Within r2SCAN+rVV10, YVI6 (R3) is found to have a total magnetic moment per atom of 0.2 μ_B/atom.

Within r2SCAN, Fe2(NH3)2S3 (Cm) is found to have a total magnetic moment per atom of 0.0 μ_B/atom.

Ni2FeSe4 (Fd-3m) was studied in r2SCAN, where its total magnetic moment per atom equals 0.2 μ_B/atom.

Within r2SCAN, Mg3Ru5PdSn3 (Imm2) is found to have a total magnetic moment per atom of 0.0 μ_B/atom.

Within HSE06, FeF3 (iron(III) fluoride) (Im-3) is found to have a total magnetic moment per atom of 0.0 μ_B/atom.

TaNb2S6 (P-31m) was studied in r2SCAN+rVV10, where its total magnetic moment per atom equals 0.0 μ_B/atom.

AgSi2AsS6 (C2/c) was studied in r2SCAN, where its total magnetic moment per atom equals 0.0 μ_B/atom.

Within r2SCAN+U, NiCoMnF6 (P42nm) is found to have a total magnetic moment per atom of 0.0 μ_B/atom.

Within r2SCAN, Dy4Ir7Sn6 (R-3m) (remark: 4f moments left out) is found to have a total magnetic moment per atom of 0.0 μ_B/atom.

Cs2PuO4 (I4/mmm) was studied in r2SCAN, where its total magnetic moment per atom equals 0.0 μ_B/atom.

Li4IrO5 (P-1) was studied in r2SCAN, where its total magnetic moment per atom equals 0.0 μ_B/atom.

Within r2SCAN+rVV10, CsSnBr3 (cesium tin bromide) (C2/m) is found to have a total magnetic moment per atom of 0.0 μ_B/atom.

Within r2SCAN0, CsLiSO4 (lithium cesium sulfate) (Pna21) is found to have a total magnetic moment per atom of 0.0 μ_B/atom.

Within r2SCAN+rVV10, KAgCl2 (potassium dichloroargentate) (I41/amd) is found to have a total magnetic moment per atom of 0.0 μ_B/atom.

Fe2NbVO6 (R3) was studied in r2SCAN, where its total magnetic moment per atom equals 0.6 μ_B/atom.

PtO2 (P-31m) was studied in HSE06+D3, where its total magnetic moment per atom equals 0.0 μ_B/atom.

Within PBE, CsZn4P3 (P4/mmm) is found to have a total magnetic moment per atom of 0.0 μ_B/atom.

Tl4TeO3 (P-1) was studied in r2SCAN+rVV10, where its total magnetic moment per atom equals 0.0 μ_B/atom.

Within r2SCAN+rVV10, ZnIn2S4 (Cmc21) is found to have a total magnetic moment per atom of 0.0 μ_B/atom.

Within PBE, Na4Al3I13 (R3m) is found to have a total magnetic moment per atom of 0.0 μ_B/atom.

Within r2SCAN+D4, 1T-zirconium ditelluride (P-3m1) is found to have a total magnetic moment per atom of 0.0 μ_B/atom.

Ag2MnIn (Fm-3m) was studied in r2SCAN, where its total magnetic moment per atom equals 1.1 μ_B/atom.

perite PbBiO2Cl was studied in HSE06, where its total magnetic moment per atom equals 0.0 μ_B/atom.

Within r2SCAN+U, CrRh2O4 (I41/amd) is found to have a total magnetic moment per atom of 0.0 μ_B/atom.